1. In5Ga3P4As4 in R3m, neutral P vacancy (site 1 of 4), 48-atom cell: DFT (r2SCAN) avg. 1NN radial relaxation around the defect (+ outward, − inward) -0.288 Å, largest displacement magnitude among host-lattice atoms 0.363 Å